Computed values

formula & space group & system & experiment & functional & formation energy [eV/atom] \\
\hline
Ti4Ta3Hg2B12 & P-3m1 & - & - & DFT-LDA & -0.86 \\
α-germanium monoselenide & - & NM calculation & GeSe (Pnma): formation enthalpy -50.3 kJ/mol (298.15 K) & r2SCAN+rVV10 & -0.21 \\
ordered In0.125Al0.875Sb & C2 & - & - & r2SCAN+rVV10 & -0.23 \\
Sc4W4C7 & R3m & - & - & DFT (r2SCAN) & -0.46 \\
LuTiSi & P4/nmm & - & - & DFT (r2SCAN) & -0.73 \\
ordered Ge0.2Si0.8C & P63mc & - & - & r2SCAN+rVV10 & -0.18 \\
TaWReC2N & Pmm2 & NM calculation & - & DFT (r2SCAN) & -0.44 \\
Fe2Cr3O12 & R-3 & - & - & r2SCAN+U+rVV10 & -1.59 \\